Simulation summary

Task: estimate the r²SCAN result for Bi substituting for Se (site 3 of 3) in WSeS in P3m1 (16.7% Bi) (remark: doubtful).
Answer: net spin moment of the cell 0.225 μB and largest spin moment on one atom 0.088 μB

Q: What does GGA-PBEsol give for a neutral H interstitial in PbMg2S3O12 in P63/m (36-atom cell)?
A: The net spin moment of the cell is 1 μB and the largest spin moment on one atom is 0.702 μB.